DFT results

Br$_6$CsSbTl$_2$ (R3, No. 146) by HSE06 -> calculated smallest direct band-gap energy E$_g$,dir 3.55 eV, calculated E$_g$ (with SOC) 3.16 eV, calculated lowest direct bandgap including spin-orbit interaction 3.23 eV
Br$_6$Pu$_2$Rb (P-31m, No. 162) by HSE06 -> calculated smallest direct band-gap energy E$_g$,dir 0.65 eV